Task: estimate the rev-vdW-DF2 result for Hf(CH3)Cp2 adsorbed on Hf/N-terminated HfN(100).
Answer: shortest Hf-N distance (adsorbate Hf, surface N) 2.34 Å, minimum Hf-Hf bond length between adsorbate and surface 3.36 Å, shortest C-Hf distance (adsorbate C, surface Hf) 2.44 Å, shortest H-Hf distance (adsorbate H, surface Hf) 2.21 Å, longest Hf–C bond in the adsorbed species 2.62 Å and longest C-C bond length in the adsorbate 1.45 Å